Calculated properties

According to PBE+D3(BJ), a LiC$_{6}$(10$\bar{1}$0) slab (P6/mmm) (film thickness 7.5 Å) has a density of electronic states g(E) within roughly 0.2 eV on either side of the Fermi level of 0.307 states/eV per atom.
At the PBE+D3(BJ) level, BiSbS$_{3}$ (R3m) shows a lattice parameter along the a axis of 3.946 angstrom, a lattice parameter c of 27.28 angstrom, a mass per unit volume of 5.782 g/cm^3, a mean nearest-neighbour (NN) spacing of 2.735 angstrom and an average interlayer spacing of 9.095 angstrom.
According to HSE06, a CuPt-ordered GaAlAs$_{2}$(11$\bar{2}$0) slab (R3m) (film thickness 4.1 Å) has a VBM depth below vacuum of 5.88 eV.
According to LDA, an isolated sheet of BiSbSTe$_{2}$ (C2/m) (thickness 1 layer) has a VBM depth below vacuum of 5.34 eV.
According to optB88-vdW, Cr3Ga (Pm-3n) has a density of electronic states g(E) within roughly 0.4 eV on either side of the Fermi level of 0.712 states/eV per atom.
According to PBEsol, the (100) surface of AuCuAl4 (I422) (9.2 Å film) has an E$_{vac}$ − E$_{F}$ of 4.21 eV.
According to PBEsol, the (110) surface of AgCdSb (F-43m) (9.3 Å film) has an E$_{vac}$ − E$_{F}$ of 4.40 eV.
At the PBE level, a CaGa$_{3}$Si(100) slab (I4mm) (film thickness 4.5 Å) shows an E$_{vac}$ − E$_{F}$ of 4.19 eV.
According to rev-vdW-DF2, Sc4InAlGa2N8 (#10) (remark: doubtful: it includes the strain energy of another functional's geometry) has an excess enthalpy over a mechanical mixture of P2/m Sc$_{4}$InAl$_{3}$N$_{8}$ and P2/m Sc$_{4}$InGa$_{3}$N$_{8}$ of 2.326 meV/atom.
According to WC, a BaCa(110) slab (Pm$\bar{3}$m) (film thickness 16.4 Å) has a surface energy γ of 0.60 J m⁻².
According to PET-OMAD-S+D3(BJ) (machine-learned potential), an isolated sheet of Sn$_{4}$S$_{5}$Se$_{3}$ (Pm) (thickness 1 layer) has a formation energy of -0.38 eV per atom.
At the PBE level, a (11$\bar{2}$0) surface slab of In$_{2}$PSb (slab thickness of about 8 Å, indexed in the ordered cell, P atoms nearest the surface replaced with As) shows an E$_{vac}$ − E$_{F}$ of 4.47 eV.
According to PBEsol, hydrogen on the oxygen site in low quartz (SiO$_{2}$) (substitution level 1/18) (remark: doubtful) has a largest atomic spin magnetic moment of 0.072 Bohr magnetons.
According to PET-OMAD-S (machine-learned potential), GeSb$_{2}$Te$_{4}$ (R3m) (remark: doubtful: it includes the strain energy of another functional's geometry) has a formation energy of -0.11 eV per atom. In experiments on GeSb2Te4 (layered tetradymite-like, R-3m), the formation enthalpy is -79.14 kJ/mol (298 K, silver-saturated, extrapolated from 455-505 K, EMF of galvanic cells).
According to PBE+D3(BJ), cadmium on the gallium site in β-GaS (P6$_{3}$/mmc) (Cd doping level: 25%) has a calculated widest band gap in the vicinity of the Fermi level of 0.830 eV and a calculated E$_{LUMO}$ − E$_{HOMO}$ of 0.000 eV. When undoped GaS (P63/mmc) is measured, the band gap is 2.53 eV.
According to rVV10, As substituting for Se (next to 1 Hg and 5 Sn) in SnHgSeTe (Pm) (under -1.6% of biaxial strain in the (100) plane ({100} on the underlying tetragonal axes), 12.5% As) has a lattice parameter along the a axis of 4.432 angstrom, a b-axis lattice constant of 4.261 angstrom, a lattice parameter c of 12.33 angstrom, a ⟨d$_{NN}$⟩ (dopant site, 6-fold coordination) of 2.964 angstrom and a per-atom volume change ΔV/V$_{0}$ of 0.306 %.
At the PBE+D3(BJ) level, a neutral tin vacancy in SnGe$_{3}$ (R3m) (28 atoms per supercell) shows a density of electronic states g(E) within roughly 0.4 eV on either side of the Fermi level of 0.257 states/eV per atom.
According to LDA, LuFeNiB2C (I-4m2) (remark: doubtful) has a density of electronic states g(E) within roughly 0.4 eV on either side of the Fermi level of 0.635 states/eV per atom and a degree of spin polarisation around E$_{F}$ of -26.17 %.
According to HSE06, KSn2AsBr2(11-20) (P-6m2, hexagonal) (4.2 Å thick) has a calculated minimum direct band gap of 1.915 eV.
At the PW91 level, a (100) surface slab of Ba$_{4}$Sr (~11 Å thick ({210} of the parent cubic lattice), outermost Ba replaced by La) shows a density of electronic states g(E) within roughly 0.2 eV on either side of the Fermi level of 1.730 states/eV per atom.
According to r2SCAN, a neutral boron interstitial in CaB$_{6}$ (Pm$\bar{3}$m) (56 atoms per supercell) has a calculated E$_{LUMO}$ − E$_{HOMO}$ of 0.000 eV.
According to PBEsol, Ta$_{2}$W$_{4}$CN$_{5}$ (Cm) has a volume per atom of 10.3 A^3/atom.
At the PBE level, Li2BiAsO6 (R3) shows an effective mass of electrons of 0.49 m_e.
According to PBEsol, the (110) surface of Ir4Pt (I4/m) (4.3 Å film) has an E$_{vac}$ − E$_{F}$ of 5.26 eV.